PbCdSeTe (P1), substitutional tin impurity at the lead site (next to 3 Se), 1 out of 9 by rVV10 -> cell parameter a 4.476 Å, unit-cell parameter b 9.915 Å, c 10.16 Å, average distance from the dopant site to its 3 nearest neighbors 2.806 Å, ΔV/V (per-atom volumes) -0.379 %
ordered Cd0.125Zn0.875S0.75Se0.25 (P1) by DFT-r2SCAN -> cell parameter a 3.890 Å, unit-cell parameter b 6.773 Å, c 13.34 Å